First-principles data

formula  space group  case  theory  remark  result
KVP$_{2}$S$_{7}$(021) surface  C2, monoclinic  S-terminated, with S and P beneath, from the bulk band edges  r²SCAN  -  ionization potential 5.4 eV
Sn$_{2}$As$_{2}$Te$_{5}$  P$\bar{3}$m1, trigonal  Te vacancy, 2d (1/3, 2/3, z) with z = 0.42  DD-RSH-CAM  further charges may be stable  (2+/0) transition level above the valence band 0.12 eV; (2+/0) transition level below the conduction band 0.07 eV
maricite-type AgMgVO$_{4}$(100) surface  -  terminated by a half layer of Mg, with 3 O beneath  r²SCAN  -  outward relaxation of surface Mg atoms relative to the slab center -0.97 Å
Hf5Ge3  P63/mcm  neutral Ge vacancy, Ge-rich  r²SCAN  -  defect formation energy without geometry optimisation 4.27 eV
ordered Mg$_{0.25}$Zn$_{0.75}$O  Cm, monoclinic  antisite Mg on the Zn sublattice, 2a position (0.25, 0, 0.91), optimal growth conditions for forming this defect  r2SCAN with HSE06 band edges  -  energy of formation for net charge 0 with the electron chemical potential at the VBM 0.11 eV
Sr2Bi3  Pnna  (100) surface, ending in Bi over 2 Sr  r2SCAN+rVV10  -  WF 3.6 eV
ZnS$_{0.933}$O$_{0.067}$  P6$_{3}$mc, hexagonal  configurationally random alloy  r²SCAN  -  formation enthalpy -1.0 eV/atom
Ba$_{2}$SrWO$_{6}$  R$\bar{3}$, rhombohedral  H interstitial  r2SCAN with HSE06 band edges  -  (+/0) donor level above the valence band 3.90 eV; (+/0) donor level below the conduction band 0.54 eV